First-principles data

Pt(111) (clean surface), C atom (in C5O5W; bonded to O and W; C-O 1.14 Å, C-W 2.05 Å) of the adsorbed product of the step W(CO)6 → W(CO)5* + CO*, at a coverage of 0.94/nm²
functional: r2SCAN on r2SCAN+rVV10 geometries
remark: the program warned about the relaxation's electronic state; the product may have lower forms
atoms-in-molecules (AIM) charge on C in the ground state: 0.88 e
Bader atomic charge q(C) in the core-hole final state, hole charge counted: 0.23 e
screening electrons gained by the adsorbate with the core hole (Bader count, which overstates charge transfer): 0.93

Pd₂Si (space group P6̄2m, No. 189), V_Si–C complex, lowest in energy of the symmetry-distinct Si sites, C–Pd coordination number 6
functional: DFT-r2SCAN
q_Bader(C): -0.49 e
Bader atomic volume of carbon: 9.3 Å³

4H-SiC (space group P6₃mc, No. 186), silicon-site boron paired with silicon-site gallium, 4H polytype, 0 charge state, Si site with 4 C neighbors at 1.89–1.90 Å
functional: DFT-r2SCAN
net Bader charge of one carbon atom located 6.3 Å from the centre of the defect: -2.73 e

(0001) surface of ruthenium with every fcc hollow occupied by one hydrogen atom, C atom (in C16H41HfN4, which has no bond to the surface; bonded to 2 H, N and C; C-N 1.46 Å, C-C 1.53 Å; one of 5 alike) of reacted Hf(NEt2)4 (turned into C16H41HfN4 (with H from the slab, with no bond to the surface)), at a coverage of 0.63/nm²
functional: r2SCAN on r2SCAN+rVV10 geometries
remark: other products may be lower; the hole is probably overscreened in this small cell; a charge-transfer final state, so the main line may lie higher
Bader atomic charge q(C) in the core-hole final state, hole charge counted: -0.73 e
screening electrons gained by the adsorbate with the core hole (Bader count, which overstates charge transfer): 0.41

clean m-ZrO₂(1̄11), C atom (in C2F3O2; bonded to 2 O and C) of reacted CF3COOH (split into C2F3O2 (on Zr) and H (on O)), at a coverage of 0.75/nm²
functional: r2SCAN on r2SCAN+rVV10 geometries
remark: other products may be lower
atoms-in-molecules (AIM) charge on C in the ground state: 1.78 e

hydroxylated m-HfO₂(1̄11) slab with 2.3 singly coordinated and 2.3 bridge-bonded OH groups per nm² of surface, C atom (in C16H40N4Ta; bonded to 2 H, N and C; one of 6 alike) of reacted Ta(NtBu)(NEt2)3 (turned into C16H40N4Ta (with H from the slab, on O)), at a coverage of 0.57/nm²
functional: r2SCAN on r2SCAN+rVV10 geometries
remark: other products may be lower
atoms-in-molecules (AIM) charge on C in the ground state: 0.33 e
Bader atomic charge q(C) in the core-hole final state, hole charge counted: -0.74 e
screening electrons gained by the adsorbate with the core hole (Bader count, which overstates charge transfer): 0.08
spread of the C 1s initial-state shifts across like atoms (highest minus lowest): 0.68 eV

clean GaN(101̄0) surface, C atom (in CH3Al; bonded to 3 H and Al) of reacted AlMe3 (split into CH3Al (on Ga and N) and 2 × CH3 (on Ga)), at a coverage of 1.01/nm²
functional: r2SCAN on r2SCAN+rVV10 geometries
remark: other products may be lower
atoms-in-molecules (AIM) charge on C in the ground state: -0.76 e
Bader atomic charge q(C) in the core-hole final state, hole charge counted: -1.41 e
screening electrons gained by the adsorbate with the core hole (Bader count, which overstates charge transfer): 0.20

hydroxylated h-La₂O₃(0001) with 10.0 OH nm⁻², C atom (in C4H13HfN2O; bonded to 3 H and N; one of 4 alike) of the adsorbed product of the step O-Hf(NMe2)3* + H2O → O-Hf(NMe2)2(OH)* + HNMe2 (earlier: Hf(NMe2)4 binds at O-H and loses NMe2 as HNMe2), at a coverage of 0.83/nm²
functional: r2SCAN on r2SCAN+rVV10 geometries
remark: one of several forms of this termination; the surface is metastable, as it has a lower form; the product may have lower forms
atoms-in-molecules (AIM) charge on C in the ground state: 0.36 e
spread of the C 1s initial-state shifts across like atoms (highest minus lowest): 0.29 eV

bare Ge(100), with buckled dimers (p(2×2)), C atom (bonded to H, 2 C and Ru; C-C 1.44 to 1.49 Å, C-Ru 2.22 Å; one of 2 alike) of intact adsorbed Ru(EtCp)2, coverage 0.78 per nm²
functional: r2SCAN on r2SCAN+rVV10 geometries
remark: partly dissociated, with a bond stretched by over 18%
atoms-in-molecules (AIM) charge on C in the ground state: -0.12 e
Bader atomic charge q(C) in the core-hole final state, hole charge counted: -1.17 e
screening electrons gained by the adsorbate with the core hole (Bader count, which overstates charge transfer): 0.39

Ir(111) (clean surface), C atom (in C2CoNO3; bonded to O and Co, and to Ir of the surface) of reacted Co(CO)3(NO) (split into C2CoNO3 (on Ir) and CO (on Ir)), at a coverage of 0.98/nm²
functional: r2SCAN on r2SCAN+rVV10 geometries
remark: other products may be lower
atoms-in-molecules (AIM) charge on C in the ground state: 0.87 e
Bader atomic charge q(C) in the core-hole final state, hole charge counted: 0.18 e
screening electrons gained by the adsorbate with the core hole (Bader count, which overstates charge transfer): 1.03

chlorinated α-Al₂O₃(0001) slab with a terminal Cl density of 5.1 nm⁻² and a bridging OH density of 5.1 nm⁻², C atom (in C4H13N2Si; bonded to 3 H and N; C-N 1.50 Å; one of 2 alike) of the adsorbed product of the step O-H* + SiH(NMe2)3 → O-SiH(NMe2)2* + HNMe2, at a coverage of 0.73/nm²
functional: r2SCAN on r2SCAN+rVV10 geometries
remark: the product may have lower forms
atoms-in-molecules (AIM) charge on C in the ground state: 0.25 e
Bader atomic charge q(C) in the core-hole final state, hole charge counted: -0.82 e
screening electrons gained by the adsorbate with the core hole (Bader count, which overstates charge transfer): 0.14
spread of the C 1s initial-state shifts across like atoms (highest minus lowest): 0.07 eV

clean AlN(101̄0) surface, C atom (bonded to 2 F and 2 C; one of 4 alike) of intact adsorbed octafluorocyclobutane, at a coverage of 1.08/nm²
functional: r2SCAN on r2SCAN+rVV10 geometries
atoms-in-molecules (AIM) charge on C in the ground state: 1.34 e
spread of the C 1s initial-state shifts across like atoms (highest minus lowest): 0.44 eV

Rh(111) (clean surface), C atom (in C5H7CuO2; bonded to O and 2 C; one of 2 alike) of the adsorbed product of the step Cu(acac)2 → Cu(acac)* + acac*, at a coverage of 1.01/nm²
functional: r2SCAN on r2SCAN+rVV10 geometries
remark: the product may have lower forms
atoms-in-molecules (AIM) charge on C in the ground state: 0.87 e
Bader atomic charge q(C) in the core-hole final state, hole charge counted: -0.31 e
screening electrons gained by the adsorbate with the core hole (Bader count, which overstates charge transfer): 0.91
spread of the C 1s initial-state shifts across like atoms (highest minus lowest): 0.09 eV

bare θ-TaN(0001), ending in Ta, C atom (in CH2; bonded to 2 H, and to 3 Ta of the surface) of reacted SiMe3(NMe2) (split into C4H12NSi (on Ta), CH2 (on Ta) and H (on Ta)), at a coverage of 1.12/nm²
functional: r2SCAN on r2SCAN+rVV10 geometries
remark: the surface is metastable, as it has a lower form; other products may be lower
atoms-in-molecules (AIM) charge on C in the ground state: -1.03 e
Bader atomic charge q(C) in the core-hole final state, hole charge counted: -1.43 e
screening electrons gained by the adsorbate with the core hole (Bader count, which overstates charge transfer): 0.79

Mo(110) (clean surface), C atom (bonded to 3 C and O) of intact adsorbed tBuOH, at a coverage of 0.89/nm²
functional: r2SCAN on r2SCAN+rVV10 geometries
atoms-in-molecules (AIM) charge on C in the ground state: 0.37 e
Bader atomic charge q(C) in the core-hole final state, hole charge counted: -0.66 e
screening electrons gained by the adsorbate with the core hole (Bader count, which overstates charge transfer): 0.56

bare (010) β-Ga₂O₃, C atom (in C4F5; bonded to F and 2 C, and to Ga of the surface) of reacted hexafluorobutadiene (split into F (on Ga) and C4F5 (on Ga and O)), at a coverage of 0.73/nm²
functional: r2SCAN on r2SCAN+rVV10 geometries
remark: the surface is metastable, as it has a lower form; other products may be lower
atoms-in-molecules (AIM) charge on C in the ground state: 0.40 e
Bader atomic charge q(C) in the core-hole final state, hole charge counted: -0.35 e
screening electrons gained by the adsorbate with the core hole (Bader count, which overstates charge transfer): 0.55